Compound & Symmetry & Method & ΔE$_{mix}$ vs. P2/m Li$_2$LaBiSe$_4$ and P2/m Li$_2$LaBiS$_4$ [meV/atom] \\
\hline
monoclinic Li$_2$LaBiSe$_3$S & Pm & LDA & -4.151 \\